[r2SCAN+rVV10] rhombohedral Ba1 Ge1 Ni1 Sr1 (R3m, No. 160): volume = 33.1 Å³/atom